Crystal & Symmetry & Method & G_VRH [GPa] & E_Hill [GPa] & c11 [GPa] & c12 [GPa] & c44 [GPa] & Poisson's ratio from the Hill-averaged bulk and shear moduli \\
\hline
YOs2 & No. 227 & PET-MAD-S 1.6 (machine-learned potential) & 50.01 & 136.8 & 218.3 & 150.6 & 64.94 & 0.368 \\